Calculated properties

## In2Sc5N7 (R-3m)
DFT (PBE) results
electron effective mass: 0.50 m_e

## ordered Zr0.5Ti0.5N (Cm)
r2SCAN meta-GGA results
E_f: -1.93 eV per atom

## InAl3O6 (R32), R3 order with 38% unlike pairs
DFT-LDA results
electron effective mass: 0.35 m_e

## GeSi5 (Pmma), at 1.5 GPa
DFT (PBE) results
remark: without LO-TO splitting
highest phonon wavenumber at q = 0 (without LO–TO splitting): 501 cm^-1